Calculated properties

Crystal	Space group	Case	Functional	Remark	Result
RuCp2 adsorbed on Si(110), with one H on each top Si atom	-	adsorbed as the whole molecule, 0.80 per square nanometre	r2SCAN+rVV10	-	shortest nonbonded H···H distance between adsorbate and surface 2.31 angstrom
H-transfer step from adsorbed CH2C(CH)N to the Mo(111) surface, CH2C(CH)N* → CHC(CH)N* + H*	-	-	r2SCAN+rVV10//rev-vdW-DF2	the same calculation in rev-vdW-DF2 missed its lab check	E_a from the adsorbed reactant 0.92 eV
rutile SnO2	P42/mnm	La on Sn's site	r2SCAN with HSE06 band edges + a polaron self-interaction correction	less sure for a partly filled d or f shell; the host's gap may be too narrow; this method missed its lab check	(-/0) acceptor level above the valence band 0.95 eV; (-/0) acceptor level below the conduction band 1.90 eV
amorphous SiO2 with 4.1 OH per 100 Å² of surface	-	reaction O-[C3H9Si]* + MoF6 → O-MoF5* + [C3H9Si]F at a full inhibitor layer of (dimethylamino)trimethylsilane (bound by SiMe3(NMe2) + H* → SiC3H9* + C2H7N; 2.8 per nm²), A = 1.45 nm², P = 10 Pa	transition-state theory on HSE06-D3(BJ)//r2SCAN+rVV10	not checked against measurements; one patch of a glass that a learned potential made; the slab has a lower form; with estimated vibrations	lg(r_net / s⁻¹) per site, competing pathways excluded, T = 250 °C -16.4; lg(r_net / s⁻¹) per site, competing pathways excluded, T = 400 °C -12.6; lg(r_net / s⁻¹) per site, competing pathways excluded, T = 550 °C -10.1
clean hexagonal La2O3(0001)	-	N atom (in C6H18HfN3; bonded to 2 C and Hf, and to La of the surface) of the adsorbed product of the step Hf(NMe2)4 → Hf(NMe2)3* + NMe2*, coverage 0.83 × 10¹⁴ cm⁻²	HSE06 ΔSCF on r2SCAN+rVV10 geometries	not checked against measurements; the product may have lower forms; a little less sure, as it converged slowly	ΔE_B(N 1s) vs. N bonded to 2 C and 1 Hf in Hf(NMe2)4(g) -0.87 eV
solid-state Ti(C5H5)Cl3	-	P21/m phase, molecular solid, 2 formula units in each primitive cell	r2SCAN+rVV10//rev-vdW-DF2	the same calculation in rev-vdW-DF2 missed its lab check on differences between like compounds; melting and decomposition are ignored; a very soft mode may overstate the entropy and pressure	log10 vapour pressure (Pa) at 25 °C -0.8; log10 vapour pressure (Pa) at 50 °C 0.3; log10 vapour pressure (Pa) at 100 °C 2.2; log10 vapour pressure (Pa) at 150 °C 3.6; T_sub at a vapor pressure of 1 Torr 371 K
AlAs	F-43m, cubic	Sb_Al at the ISF on the (111) plane, net charge 0 e	PBEsol on r2SCAN geometries	not checked against measurements	E_seg at the site nearest the fault plane, negative for binding -0.225 eV
a-InGaZnO4 at a low density of 4.75 g/cm³	-	Ga atom (bonded to 4 O; 3.26 Å from the defect) at an O vacancy holding one H (charge -1; as H on metal; the missing O was bonded to 2 In and 1 Ga; nearest metals Ga at 1.6 Å, In at 2.3 Å, Ga at 3.3 Å, In at 3.6 Å and In at 3.7 Å)	r2SCAN meta-GGA	not checked against measurements; a learned potential made the glass; metals trap two of the electrons, and in HSE06 such forms are almost never as stable as charge +1; without the cell's charged background, about 0.2 eV higher per unit of positive charge; with the core hole its sign may differ	initial-state gallium 1s core-electron binding energy minus its mean value in the film without defects -0.40 eV; defect-induced initial-state shift in the Ga 1s binding energy of the same atom -0.22 eV
free-standing ZrO2 slab (parent phase: antipolar orthorhombic Pbca, orientation: (100), cation layers: 6)	-	indexed with a = 10.1 Å, b = 5.3 Å, c = 5.1 Å, coverage of 1 H2O per 27 Å² on each surface	r2SCAN on r2SCAN+rVV10 geometries	not checked against measurements	relative energy (references: bulk monoclinic P21/c and free H2O, 0 K) 264.5 meV per cation; relative energy of the parent bulk polymorph, referenced to bulk monoclinic P21/c 39.8 meV per cation
Al adatom on Al-terminated L12 Al3Zr(110)	-	ideal surface with the energetically preferred termination	DFT (PBEsol)	the same calculation in r2SCAN missed its lab check on pure metals' adatoms	migration energy along [001] 0.75 eV; total activation energy of diffusion (E_form + E_mig) in the [001] direction, stoichiometric crystal at 300 °C 1.22 eV; diffusion barrier along [001] measured from the lowest-energy metastable state on the pathway 0.42 eV; hopping barrier across [001] 0.36 eV; Q_⊥ (E_f + E_m) for diffusion perpendicular to [001], stoichiometric crystal at 300 °C 0.84 eV
clean Cu2O(111)	-	ordered monolayer of the carboxylic acid C12H24O3 (R-COOH → RCOO* + H*, R = 11-hydroxyundecyl, H* on a surface anion), packing density 4.84 molecules/nm², 3 per supercell	rev-vdW-DF2	not checked against measurements; a non-stoichiometric surface may be more stable; not every molecule is bonded to the surface; protons moved, so the layer isn't quite the equation's product; includes a rearrangement of the surface	reaction energy per molecule relative to the uncoated surface and gas-phase molecules (negative = favorable) -2.26 eV; monolayer formation energy per unit area from the uncoated surface and the gas (negative if favourable) -10.9 eV/nm²
gas-phase reaction Hf(NMe2)3(hfac) → Hf(NMe2)3 + hfac	-	hfac: hexafluoroacetylacetonato	r2SCAN-D4//PBE0-D3(BJ)	not checked against measurements	bond dissociation enthalpy at 298 K 539.6 kJ/mol